Q: What does r2SCAN's bands fitted to HSE06's (with spin-orbit coupling) give for RbTlCu2O2 (P-4m2, #115) (temperature: 300, bands: hse06, carriers: holes, doping: 19)?
A: The band gap of the bands used, in HSE06 with spin-orbit coupling is 2.02 eV.

Q: What does Boltzmann equation in PET-MAD, on a structure that the potential relaxed and DFT didn't give for TaSbO5 (P-1) (temperature: 300)?
A: The share of the lattice thermal conductivity that is tunnelling between modes at 300 K by the Boltzmann equation in a learned potential is 1.00 %, the share of the heat-carrying phonons' scattering that is by four-phonon collisions at 300 K by the Boltzmann equation in a learned potential is 3.0 %, the free path beyond which half of the heat is carried at 300 K by the Boltzmann equation in a learned potential is 80.2 nm, the lattice thermal conductivity along a at 300 K by the Boltzmann equation in a learned potential is 14.68 W/(m K), the lattice thermal conductivity along b at 300 K by the Boltzmann equation in a learned potential is 14.61 W/(m K) and the lattice thermal conductivity along c at 300 K by the Boltzmann equation in a learned potential is 22.68 W/(m K).

Task: estimate the r2SCAN+rVV10 result for ordered InAs0.2P0.8 (Cmc2_1, #36).
Answer: density 4.94 g/cm³, energy above competing phases 7 meV/atom and cohesive energy 3.40 eV/atom

Q: What does r2SCAN+D4 give for a Pt6SbAsTe2(10-11) slab (P-6m2, #187)?
A: The surface energy is 0.90 J/m2.

Q: What does DFT-HSE06 give for Pt2TiO6 (P42/mnm)?
A: The calculated least direct gap is 2.32 eV.

Q: What does r2SCANh give for RbHf2TaO7 (Pnma, #62)?
A: The calculated least direct gap is 5.86 eV, the density is 7.10 g/cm³ and the energy above competing phases is 75 meV/atom.

Task: estimate the DFT-r2SCAN result for an ordered LiMg0.5Zn0.5Ti6N8(001) slab (P4/mmm, #123).
Answer: surface energy 1.28 J/m2

Q: What does DFT-r2SCAN give for Rh3ZnGa2 (P4/mmm, #123) (spin-orbit: if heavy)?
A: The resistivity at 300 K of a square wire 8 nm wide in r2SCAN, with any correction for spin-orbit coupling is 27.6 μΩ cm.

Task: estimate the DFT-r2SCAN result for K2Cu3(SeO3)4 (P-1, #2).
Answer: calculated band gap 1.38 eV

Task: estimate the DFT-r2SCAN result for Ni3CdGaGe (P-6m2, #187).
Answer: energy of formation -0.24 eV/atom

As measured, AlSb (F-43m) has a shear modulus of 31.1 GPa (zincblende, isotropic polycrystal average) and a Young's modulus of 83 GPa (polycrystal, 298 K).
Q: What does r2SCAN+rVV10 give for AlSb?
A: The shear modulus is 32 GPa and the Young's modulus is 81 GPa.

Task: estimate the DFT-r2SCAN result for the (111) surface of Nb12GaGe3 (Fm-3).
Answer: work function 3.80 eV

Q: What does r2SCAN+rVV10 give for an arsenopyrite-type FeAsSe(100) slab (no spin)?
A: The work function is 5.02 eV.

Q: What does r2SCAN+rVV10 give for Ga4GeN5 (I-4, #82)?
A: The volume is 11.6 Å³/atom.

Task: estimate the DFT-HSE06 result for Cu3HgZn2GaGeTe8 (P-4, #81).
Answer: net moment 0.00 μB/atom

Q: What does r2SCAN+rVV10 give for La2ZrS5 (Pnma, #62)?
A: The shear modulus is 43 GPa and the Young's modulus is 110 GPa.